cubic LiCaCoH6 in F-43m, No. 216; vdW-DF-C09; K_0: 55 GPa
tetragonal Au4In2SnSb in I4/mmm, No. 139; MACE-MPA-0 (machine-learned potential); K_0: 59 GPa